Calculated properties

## bare Nb(110) following bromine adsorption, 6.5 × 10¹⁴ cm⁻² Br added, lateral cell area of 0.92 nm²
r²SCAN+rVV10 results
remark: from a provisional projection
⟨ICOHP⟩ of Br–Nb bonds, added Br bound to 3 Nb: -2.09 eV
⟨ICOBI⟩(Br–Nb), added Br, CN_Nb = 3: 0.33